SiC (space group P63mc), interstitial Ni at the C core of the basal 30° Shockley partial, 4H polytype, Burgers vector 1/3⟨1-100⟩, line along ⟨11-20⟩, glide plane (0001), core structure: glide set, with its core atoms paired along the line, one defect per 12.3 Å of line by HSE06 on r²SCAN geometries (remark: not checked against measurements) => +1/0 charge-state transition energy in the bulk crystal, away from the dislocation, referenced to the bulk valence band edge 0.70 eV
Si (space group Fd3̄m), Si_i at the 30° Shockley partial, Burgers vector 1/6⟨112⟩, line along ⟨110⟩, glide plane (111), core structure: glide set, with its core atoms paired along the line, one defect per 15.4 Å of line by DFT (r2SCAN) (remark: not checked against measurements) => +2/+1 charge-state transition energy in the bulk crystal, away from the dislocation, referenced to the bulk valence band edge 0.42 eV, +1/0 charge-state transition energy in the bulk crystal, away from the dislocation, referenced to the bulk valence band edge 0.47 eV
GaAs (gallium arsenide) (space group F4̄3m), As-site O at the 30° Ga-core Shockley partial, Burgers vector 1/6⟨112⟩, line along ⟨110⟩, glide plane (111), core structure: glide set, with its core atoms paired along the line, one defect per 16.0 Å of line by DFT (r2SCAN) (remark: not checked against measurements) => +1/-1 charge-state transition energy in the bulk crystal, away from the dislocation, referenced to the bulk valence band edge 0.71 eV
GaN (gallium nitride) (space group P6₃mc), V_Ga at the c-screw threading dislocation along [0001], Burgers vector [0001], line along [0001], lowest core structure found, one defect per 10.4 Å of line by HSE06 on r²SCAN geometries (remark: not checked against measurements) => -1/-2 charge-state transition energy in the bulk crystal, away from the dislocation, referenced to the bulk valence band edge 1.78 eV, -2/-3 charge-state transition energy in the bulk crystal, away from the dislocation, referenced to the bulk valence band edge 2.27 eV
C (space group Fd3̄m), N_C at the 30° Shockley partial, Burgers vector 1/6⟨112⟩, line along ⟨110⟩, glide plane (111), core structure: glide set, with its core atoms paired along the line, one defect per 10.1 Å of line by DFT (r2SCAN) (remark: not checked against measurements) => ε(+1/0) − E_VBM,bulk at the core 0.61 eV, ε(0/-1) − E_VBM,bulk at the core 2.88 eV, +1/0 charge-state transition energy in the bulk crystal, away from the dislocation, referenced to the bulk valence band edge 2.80 eV, 0/-1 charge-state transition energy in the bulk crystal, away from the dislocation, referenced to the bulk valence band edge 4.00 eV
InP (indium phosphide) (space group F4̄3m), substitutional Ga on the P site at a perfect screw dislocation, Burgers vector 1/2⟨110⟩, line along ⟨110⟩, core structure: glide set, reconstructed with a double period, one defect per 16.7 Å of line by DFT (r2SCAN) (remark: not checked against measurements) => ε(0/-1) − E_VBM,bulk at the core 0.86 eV, +1/0 charge-state transition energy in the bulk crystal, away from the dislocation, referenced to the bulk valence band edge 0.26 eV, 0/-1 charge-state transition energy in the bulk crystal, away from the dislocation, referenced to the bulk valence band edge 0.54 eV, -1/-2 charge-state transition energy in the bulk crystal, away from the dislocation, referenced to the bulk valence band edge 0.87 eV
Ge (space group Fd3̄m), Co_Ge at the 30° Shockley partial, Burgers vector 1/6⟨112⟩, line along ⟨110⟩, glide plane (111), core structure: glide set, with its core atoms paired along the line, one defect per 16.1 Å of line by DFT (r2SCAN) (remark: not checked against measurements) => 0/-1 charge-state transition energy in the bulk crystal, away from the dislocation, referenced to the bulk valence band edge 0.12 eV, -1/-2 charge-state transition energy in the bulk crystal, away from the dislocation, referenced to the bulk valence band edge 0.24 eV
GaP (gallium phosphide) (space group F4̄3m), Ni_i at the 30° P-core Shockley partial, Burgers vector 1/6⟨112⟩, line along ⟨110⟩, glide plane (111), core structure: glide set, with its core atoms paired along the line, one defect per 15.4 Å of line by HSE06 on r²SCAN geometries (remark: not checked against measurements; includes the potential of a charged line, which depends on the cell) => ε(0/-1) − E_VBM,bulk at the core 0.76 eV